Calculated properties

r2SCAN+rVV10 predicts that the reaction Ga(CH3)2* → GaCH3* + CH3* (decomposition of an adsorbed fragment; the group's CH3 moves to a surface Ga atom that is bonded to its site, and its Ga atom bonds to a surface Ga atom that is bonded to its site) at two bonded surface atoms (Ga-CH3 and P-Ga(CH3)2) on GaP(110) slab, otherwise clean (lateral cell size 1.25 nm²) has a length of the new C-Ga bond in the product of 1.97 Å and a Ga-Ga distance in the product between the atoms that were meant to bond of 3.03 Å.